Calculated properties

r2SCAN+rVV10 gives pristine AlN(10-10) after adsorption of 1.1 HCl/nm² (0.93 nm² surface cell) a valence band maximum of the slab's upper half relative to vacuum of -6.23 eV and a LUMO level of the upper half of the slab relative to vacuum of -2.90 eV.
r2SCAN+rVV10 gives a freestanding (101)-oriented Hf0.5Zr0.5O2 thin film 8 cation layers thick, cut from the ferroelectric orthorhombic Pca2_1 phase (polar axis c, Hf and Zr in alternate planes, with 1 × (O replaced by N on the positive face and H⁺ added on the negative face) per 37 Å² cell) (remark: not checked against measurements) a cation-plane spacing d(1–2), numbered inwards from the face at the positive end of the polarisation of 1.671 Å, a cation-plane spacing d(2–3), numbered inwards from the face at the positive end of the polarisation of 1.857 Å, a cation-plane spacing d(3–4), numbered inwards from the face at the positive end of the polarisation of 1.823 Å, a cation-plane spacing d(4–5), numbered inwards from the face at the positive end of the polarisation of 1.818 Å, a cation-plane spacing d(5–6), numbered inwards from the face at the positive end of the polarisation of 1.792 Å and a cation-plane spacing d(6–7), numbered inwards from the face at the positive end of the polarisation of 1.906 Å.
r2SCAN with HSE06 band edges gives Zr at the Zn position in cubic zinc selenide (remark: such peaks were too low in GaN) a peak emission energy E_em for hole capture at charge +1 (if radiative) of 1.04 eV.
r2SCAN predicts that Tc at the Si position in zinc-blende SiGe (ordered compound, not a random alloy, M_tot(q = 0) = 1 μB, M_tot(q = -1) = 0 μB) (remark: such barriers missed their lab check, and real ones can be far lower) has a classical electron-capture energy barrier from the crossing of the configuration-coordinate curves, initial charge 0 of 1.11 eV, a Marcus activation energy for electron capture by the defect in charge state 0 of 1.29 eV and a Marcus barrier for hole capture in charge state -1 of 0.15 eV.
optB88-vdW//rev-vdW-DF2 predicts that the surface reaction NH3_ads → NH2_ads + H_ads on Mo(110) with 8.0 × 10¹⁴ cm⁻² of preadsorbed O (surface cell area 1.12 nm²) (remark: the same calculation in rev-vdW-DF2 missed its lab check on clean surfaces' barriers; any barrier to entering the layer is left out) has an apparent activation barrier, referenced to the gas-phase reactant of -0.14 eV.
rev-vdW-DF2//r2SCAN+rVV10 gives tetrakis(tert-butoxo)hafnium adsorbed on a full inhibitor layer of acetic acid (bound by AcOH + OH* → C2H3O2* + H2O; 6.7 per nm²) on a-HfO2 (6.7 OH/nm²) (1.19 nm² supercell) (remark: not checked against measurements; crowded by its periodic images; one patch of a glass that a learned potential made) an E_ads of the molecule (negative = bound) of -1.06 eV.
optB88-vdW//rev-vdW-DF2 gives hydrogen transfer from CH3C* to the Sc/Si-terminated ScSi(010) surface (c < a < b axis convention) to give CH2C* and H* (remark: not checked against measurements) a reaction energy with each species adsorbed separately of 0.03 eV.
HSE06 gives ZrO2 (polar orthorhombic Pca2₁) doped with Dy on 12.5% of the cation sublattice and charge-balanced by vacancies on 3.12% of O sites (fully relaxed, one Zr28Dy4O62 special quasirandom structure (SQS), single-domain, x_1 along the long axis and x_3 along P, with P referenced to fluorite) (remark: not checked against measurements; a more distorted form of the stress-free polar phase is lower) a d33 piezoelectric coefficient of -1.0 pm/V, a d31 piezoelectric coefficient of -1.1 pm/V, a d32 piezoelectric coefficient of -2.3 pm/V, a d15 piezoelectric coefficient of -0.7 pm/V, a d24 piezoelectric coefficient of 9.8 pm/V and a film piezoelectric modulus d33,f under substrate clamping, along c of -2.06 pm/V.